DFT results

SnHgS2(100) slab (#2), 3.7 Å film; SevenNet-0 (machine-learned potential) (remark: doubtful); surface energy 0.14 J m⁻²
BiIn2GaS6 (P21/m), (010) surface, 3.8 Å film; r²SCAN; surface energy 0.20 J m⁻²
TiNbRu2 (P4/mmm), (110) surface, 8.6 Å film; HSE06 (remark: doubtful: it includes the strain energy of another functional's geometry); surface energy 2.49 J m⁻²
Ta3WC3(11-20) slab (#160), 7.7 Å film; r²SCAN; surface energy 3.38 J m⁻²
Ag2V2TiS6(110) slab (#12), 9.5 Å film; r²SCAN (remark: doubtful: the cell, or its vacuum, may be too small for this result); surface energy 0.41 J m⁻²
Ta3Nb4Rh(110) slab (#123), 11.5 Å film; r²SCAN+SOC (remark: doubtful: it includes the strain energy of another functional's geometry); surface energy 2.44 J m⁻²
InAl2As3(010) slab (#9), 12.3 Å film; LDA (remark: doubtful: it includes the strain energy of another functional's geometry); surface energy 0.77 J m⁻²
NiSn2(100) slab (#62), 10.1 Å film; OFR2 (remark: doubtful: it includes the strain energy of another functional's geometry); surface energy 0.91 J m⁻²